Calculated properties

When V₂O₅ (space group P2₁/m) (temperature: 300) is calculated with Boltzmann equation in PET-MAD, on a structure that the potential relaxed and DFT didn't, the free path beyond which half of the heat is carried at 300 K by the Boltzmann equation in a learned potential is 7.4 nm.